First-principles data

[r2SCAN molecular dynamics] hydroxylated monoclinic HfO2(-111), with 2.3 terminal OH and 2.3 bridging OH per nm², after adding 6.1 HF per nm², one impact of a neutral 25 eV Ar atom, normal incidence, aimed 0.1 Å from the highest Hf atom, on a line passing 1.56 Å from an H 0.9 Å above the top and 1.62 Å from an H 0.8 Å above the top, slab at 0 K (remark: one trajectory, not a mean): greatest depth of the Ar (below the host's highest atom, negative above it) = -0.07 Å, closest approach of the projectile to any F atom = 1.59 Å, closest approach of the projectile to any H atom = 1.80 Å, closest approach of the projectile to any Hf atom = 2.88 Å, closest approach of the projectile to any O atom = 2.54 Å